First-principles data

Within MS2, InAl<sub>2</sub>NAs<sub>2</sub> (I-4m2) is found to have an E<sub>f</sub> of -0.40 eV atom⁻¹.
NaAgHgSiSeTe3 (P1) was studied in DFT-LDA (remark: doubtful: it includes the strain energy of another functional's geometry), where its E<sub>f</sub> equals -0.24 eV atom⁻¹.
Within r2SCAN+SOC, Ba2In6BiSb (Amm2) (remark: doubtful: it includes the strain energy of another functional's geometry) is found to have an E<sub>f</sub> of -0.45 eV atom⁻¹.
MoP<sub>2</sub> (C2/m) was studied in r2SCAN+SOC, where its E<sub>f</sub> equals -0.52 eV atom⁻¹.
Cu<sub>2</sub>IrHg (P4/mmm) was studied in DFT (PBEsol), where its E<sub>f</sub> equals 0.20 eV atom⁻¹.
Within TPSS, CsZn4P3 (P4/mmm, tetragonal) (remark: doubtful: it includes the strain energy of another functional's geometry) is found to have an E<sub>f</sub> of -0.30 eV atom⁻¹.
Within PET-OMAD-S (machine-learned potential), SrZnSb (P6<sub>3</sub>/mmc) is found to have an E<sub>f</sub> of -0.61 eV atom⁻¹.
SrMgCd<sub>5</sub> (I-4m2) was studied in DFT (PBEsol), where its E<sub>f</sub> equals -0.24 eV atom⁻¹.
SrMg3S4 (P4/mmm) was studied in DFT (PBEsol), where its E<sub>f</sub> equals -1.55 eV atom⁻¹.
Cs<sub>2</sub>SrZn<sub>2</sub>Se<sub>4</sub> (C2/m) was studied in PET-OMAD-S+D3(BJ) (machine-learned potential), where its E<sub>f</sub> equals -1.22 eV atom⁻¹.
Zr<sub>4</sub>Ga<sub>2</sub>CN (P-3m1) was studied in PET-MAD-S 1.6 (machine-learned potential), where its E<sub>f</sub> equals -1.07 eV atom⁻¹.
Within optB88-vdW, BaAu2Te2 (P-3m1) (remark: doubtful: it includes the strain energy of another functional's geometry) is found to have an E<sub>f</sub> of -0.61 eV atom⁻¹.